Simulation summary

We ran RPBE on r2SCAN+rVV10 geometries on a shorted metal-ferroelectric-metal structure of Pca2_1 Hf0.5Zr0.5O2(001) with Mo(110) as top and bottom electrodes (8 cation planes thick, ordered alloy, bcc Mo strained to fit the film, abrupt single-domain model, polarization counted from cubic fluorite, with 1/2 H added for each outermost cation at its top interface, polarized toward the top interface) (remark: not checked against measurements; includes any change in the interface's reconstruction) and found that its energy change from the stoichiometric interface (relative to H2 at 0 K, uncorrected) is -0.48 eV per H added. When a C atom (bonded to 3 H and C; one of 3 alike) of intact adsorbed (2,4-dimethylpentadienyl)(ethylcyclopentadienyl)ruthenium on clean W(110) (coverage 0.88 per nm²) is calculated with r2SCAN ΔSCF on r2SCAN+rVV10 geometries (remark: its lab check passed, but had no case like this; partly dissociated, with a bond stretched by over 18%), the C 1s core-level binding energy (CLBE, Fermi-level reference, aligned to one measured peak) is 285.05 eV. When adsorbed SiH3Cl on the clean (001) surface of C54-TiSi2 (coverage 0.64 per nm², intact) is calculated with rev-vdW-DF2 (remark: not checked against measurements; the thin slab distorts; the surface is metastable, as it has a lower form; at best metastable, as a reacted form is lower in r2SCAN+rVV10), the E_ads (negative for stable adsorption) is -1.16 eV. When TlMo3Te3 (#176) (r2SCAN structure) is calculated with LAK (remark: without dispersion, so weakly bound layers or chains may lie too far apart; its Fermi surface is small, so slight doping could change this greatly), the a-axis ρ₀λ figure of merit in the constant-mean-free-path approximation is 8730 ×10⁻¹⁶ Ω m², the ρλ along the c axis at constant λ is 52.9 ×10⁻¹⁶ Ω m² and the resistivity-mean free path product ρλ in the constant-λ approximation (from the orientationally averaged conductivity) is 157 ×10⁻¹⁶ Ω m². When an interstitial chlorine atom in RuAl (#221) (most stable site, Cl next to 2 Al and 4 Ru, Cl taken from HCl with release of H2) is calculated with r2SCAN meta-GGA (remark: not checked against measurements), the energy of solution ΔE_sol (ZPE not included) is 5.59 eV and the zero-point-corrected energy of solution ΔE_sol is 5.62 eV. We ran scalar-relativistic LDA on an isolated pair of neutral Cl and Y atoms (lowest electronic state found, relative to the separate atoms) (remark: not checked against measurements) and found that its interaction energy at a separation of 0.2 Å is 11960.1 eV, its interaction energy at a separation of 0.25 Å is 7313.4 eV, its interaction energy at a separation of 0.3 Å is 4779.6 eV, its interaction energy at a separation of 0.35 Å is 3313.4 eV, its interaction energy at a separation of 0.4 Å is 2387.2 eV and its interaction energy at a separation of 0.45 Å is 1708.7 eV. We ran DFT (PBEsol) on Pd segregant at the coincidence interface between Cu(111) and β-Si3N4(0001) (one solute atom per 0.50 nm², matched at 9:1 surface cells, rotated by 0°, Si3N4 strained by -0.3% and -0.3%) (remark: the same calculation in r2SCAN missed its lab check; an idealized interface, with no sites tried inside the Si3N4; the conductor would break within itself first; the fracture surfaces are metastable; includes a transfer of charge that parted faces wouldn't have) and found that its Rice-Wang ΔW_sep per solute, solute retained on the cleaved Si3N4 surface (< 0 embrittling) is 0.41 eV. When the gallium vacancy adjacent to manganese incorporated on the gallium sublattice in alpha-GaN (net spin 4 μB at charge +1 and 5 μB at charge 0) is calculated with r2SCAN + one-dimensional multiphonon theory with HSE06 coupling (remark: the spin is unsure; a lower electronic state was found; from an extrapolated curve; other routes probably dominate; such values missed their lab check badly, and real capture can be far faster), the direct multiphonon electron capture cross-section at room temperature, charge state +1 is 2.7e-19 cm².